Calculated properties

When amorphous Ga89Sn11 oxide is calculated with r2SCAN with HSE06's shift (remark: a learned potential made the glass), the n at 633 nm is 1.919.
When non-crystalline (In2O3)0.787(SiO2)0.148(Ga2O3)0.065 is calculated with r2SCAN with HSE06's shift (remark: a learned potential made the glass), the n at 633 nm is 2.088.
We ran r2SCAN with HSE06's shift on amorphous Si77N17O6 at 2.220 g/cm³ (remark: a learned potential made the glass; this method failed a lab check: refractive index) and found that its n at 633 nm is 3.577.
We ran r2SCAN with HSE06's shift on amorphous Sn76Mg18Ga6 oxide (remark: a learned potential made the glass) and found that its n at 633 nm is 2.007.
We ran r2SCAN with HSE06's shift on non-crystalline (SnO2)0.571(ZnO)0.37(In2O3)0.058 (remark: a learned potential made the glass) and found that its n at 633 nm is 2.082.
We ran r2SCAN with HSE06's shift on non-crystalline (SnO2)0.447(ZnO)0.376(In2O3)0.176 (remark: a learned potential made the glass) and found that its n at 633 nm is 2.082.
We ran r2SCAN with HSE06's shift on non-crystalline (In2O3)0.429(SnO2)0.571 (remark: a learned potential made the glass) and found that its n at 633 nm is 2.118.
We ran r2SCAN with HSE06's shift on non-crystalline (ZnO)0.83(Ga2O3)0.17 (remark: a learned potential made the glass) and found that its n at 633 nm is 1.983.
When non-crystalline (ZnO)0.781(Ga2O3)0.07(MgO)0.086(WO3)0.064 is calculated with r2SCAN with HSE06's shift (remark: a learned potential made the glass), the n at 633 nm is 1.992.
We ran r2SCAN with HSE06's shift on non-crystalline Si63N37 (at.%, 2.671 g/cc) (remark: a learned potential made the glass; this method failed a lab check: refractive index) and found that its n at 633 nm is 3.227.
When non-crystalline (In2O3)0.534(Ga2O3)0.19(ZnO)0.276 is calculated with r2SCAN with HSE06's shift (remark: a learned potential made the glass), the n at 633 nm is 2.076.
When amorphous B58Si23N19 at 2.611 g/cm³ is calculated with r2SCAN with HSE06's shift (remark: a learned potential made the glass; this method failed a lab check: refractive index), the n at 633 nm is 3.226.
When non-crystalline Si46H28N26 (2.117 g/cc) is calculated with r2SCAN with HSE06's shift (remark: a learned potential made the glass; this method failed a lab check: refractive index), the n at 633 nm is 2.590.
When non-crystalline (ZnO)0.352(SnO2)0.318(In2O3)0.136(SiO2)0.193 is calculated with r2SCAN with HSE06's shift (remark: a learned potential made the glass), the n at 633 nm is 1.958.
When amorphous Sn52Zn28Ge20 oxide is calculated with r2SCAN with HSE06's shift (remark: a learned potential made the glass), the n at 633 nm is 2.005.
We ran r2SCAN with HSE06's shift on non-crystalline (In2O3)0.398(SnO2)0.496(Ga2O3)0.105 (remark: a learned potential made the glass) and found that its n at 633 nm is 2.094.
When non-crystalline (ZnO)0.663(SnO2)0.301(Ga2O3)0.036 is calculated with r2SCAN with HSE06's shift (remark: a learned potential made the glass), the n at 633 nm is 2.066.
We ran r2SCAN with HSE06's shift on non-crystalline Si48C38H14 (2.254 g/cc) (remark: a learned potential made the glass; this method failed a lab check: refractive index) and found that its n at 633 nm is 2.765.
When non-crystalline Si56H44 (1.968 g/cc) is calculated with r2SCAN with HSE06's shift (remark: a learned potential made the glass; this method failed a lab check: refractive index), the n at 633 nm is 3.221.
When non-crystalline (In2O3)0.661(Ga2O3)0.125(ZnO)0.214 is calculated with r2SCAN with HSE06's shift (remark: a learned potential made the glass), the n at 633 nm is 2.115.
We ran r2SCAN with HSE06's shift on non-crystalline (In2O3)0.278(ZnO)0.403(Ga2O3)0.111(MgO)0.208 (remark: a learned potential made the glass) and found that its n at 633 nm is 2.049.
When non-crystalline Si83H10N7 (2.344 g/cc) is calculated with r2SCAN with HSE06's shift (remark: a learned potential made the glass; this method failed a lab check: refractive index), the n at 633 nm is 3.992.
We ran r2SCAN with HSE06's shift on non-crystalline Si70N13O9H8 (at.%, 2.172 g/cc) (remark: a learned potential made the glass; this method failed a lab check: refractive index) and found that its n at 633 nm is 3.391.
When non-crystalline (ZnO)0.403(Ga2O3)0.195(In2O3)0.148(ZrO2)0.255 is calculated with r2SCAN with HSE06's shift (remark: a learned potential made the glass), the n at 633 nm is 2.011.
We ran r2SCAN with HSE06's shift on amorphous Zn53Sn38Ga9 oxide (remark: a learned potential made the glass) and found that its n at 633 nm is 2.050.
We ran r2SCAN with HSE06's shift on non-crystalline Si75N25 (2.397 g/cc) (remark: a learned potential made the glass; this method failed a lab check: refractive index) and found that its n at 633 nm is 3.463.
When non-crystalline (ZnO)0.593(Al2O3)0.235(SnO2)0.173 is calculated with r2SCAN with HSE06's shift (remark: a learned potential made the glass), the n at 633 nm is 1.883.
When non-crystalline (In2O3)0.528(Al2O3)0.324(ZnO)0.148 is calculated with r2SCAN with HSE06's shift (remark: a learned potential made the glass), the n at 633 nm is 1.964.
We ran r2SCAN with HSE06's shift on non-crystalline (SnO2)0.795(In2O3)0.205 (remark: a learned potential made the glass) and found that its n at 633 nm is 2.100.
We ran r2SCAN with HSE06's shift on amorphous N39Si37H24 at 2.802 g/cm³ (remark: a learned potential made the glass; this method failed a lab check: refractive index) and found that its n at 633 nm is 2.130.
We ran r2SCAN with HSE06's shift on non-crystalline (In2O3)0.188(ZnO)0.377(SnO2)0.325(Ga2O3)0.11 (remark: a learned potential made the glass) and found that its n at 633 nm is 2.065.
When non-crystalline (ZnO)0.742(In2O3)0.208(Ga2O3)0.05 is calculated with r2SCAN with HSE06's shift (remark: a learned potential made the glass), the n at 633 nm is 2.114.